crystal & space group & method & result \\
\hline
Cd$_{2}$MnO$_{8}$P$_{2}$ & P-1 & r²SCAN+U shifted to the HSE06 gap & refractive index at 589 nm at 38° to the c axis 1.72; n(589 nm) at 18° from the b axis 1.74; refractive index at 589 nm at 55° to the c axis 1.76 \\
Cu$_{2}$Ge$_{2}$Sc & P4/nmm & r2SCAN & CIE L* 82; color coordinate a* 2; b* (CIELAB color) 3; chroma (C*$_{ab}$) 4 \\
IO$_{2}$U & Cmcm & r²SCAN+rVV10 & m$_{h}$* (DOS) 4.7 m_e; VB effective density of states at room temperature 2.5e+20 cm⁻³; ΔE to next VB (same spin) 0.00 eV \\
Br$_{2}$ClGa$_{2}$ & P-1 & r²SCAN+rVV10 & m*$_{h}$ (5° off [10−1]) 0.35 m_e; m*$_{h}$ (14° off [1−11]) 1.3 m_e; effective mass of holes at 12° to the b-axis 2.9 m_e \\